Calculated properties

Formula; Symmetry; Case; Method; Result
BaPd₂P₂(101) surface; P4/mmm; top layer Pd, then P; r²SCAN; work function φ 3.52 eV
Y5GaS9; P-1; (001) surface, ending in 2 S over Y and, on the other side, ending in S over S and Y; r2SCAN+rVV10; "average surface formation energy 0.66 J/m^2; energy of occupied surface states above the valence band maximum 0.31 eV; mean tensile surface stress averaged over in-plane directions 0.3 N/m"